Calculated properties

NiPt<sub>2</sub>Fe<sub>4</sub>Mn in P2/m (Pmmm order) was studied in PBEsol+DMFT, where its calculated band gap E<sub>g</sub> equals 0.0 eV.

Pb<sub>7</sub>Fe<sub>7</sub>F<sub>34</sub> in C2/m was studied in HSE06 (remark: not the ground state), where its calculated band gap E<sub>g</sub> equals 1.5 eV.